Calculated properties

crystal  space group  system  method  remark  surface energy σ [J/m2]
SnMo3Nb3Si  #146  (11-23)-oriented surface  r2SCAN meta-GGA  -  2.48
Er2CoGa3  P63/mmc  (10-10) surface  r2SCAN meta-GGA  -  1.67
inverse spinel nickel(II) aluminate  #74  (110)-oriented surface  r2SCAN+U  may be polar  1.89
SnIn2AgBa  #107  (101)-oriented surface  r2SCAN meta-GGA  -  0.65
GaNi9Sr2  #65  (100)-oriented surface  r2SCAN meta-GGA  -  1.48
Zr5Sn3N  P63/mcm  (0001) surface  r2SCAN meta-GGA  -  1.55
Li3DyPd8Sn4  P4/mmm  (101) surface  r2SCAN meta-GGA  -  1.06
FeNiSb4  P2/m  (010) surface  r2SCAN meta-GGA  -  0.87
W24Mo7Sn  Fm-3m  (311) surface  r2SCAN meta-GGA  -  3.58
GaNiNb4  #124  (210)-oriented surface, no spin  r2SCAN meta-GGA  -  2.62
Ag2CuSbO4  P1  (111) surface  r2SCAN meta-GGA  -  0.36
Al2MgGeN4  #31  (010)-oriented surface  r2SCAN+rVV10  -  2.17